Calculated properties

According to DFT-PBEsol, Ag2Au3In3Pd4 (space group P-3m1) (at a pressure of 12 GPa) has a volume of 16 Å³ per atom.

At the MACE-MPA-0 (machine-learned potential) level, C2Hf5N4Zr (space group P-3m1) (remark: without LO-TO splitting) shows a highest zone-center phonon frequency of 603 cm⁻¹.